DFT results

According to PBEsol, K3Br2I (P-6m2) has an elastic Debye temperature of 147.6 K. At the PET-OMat-S (machine-learned potential) level, Nb3AsP2 (Cc) shows an elastic Debye temperature of 490.5 K. According to PBE, Si₃C (P4̄m2) has an elastic Debye temperature of 730.8 K. At the PBEsol level, NiCuAl (P3m1) shows an elastic Debye temperature of 425.3 K.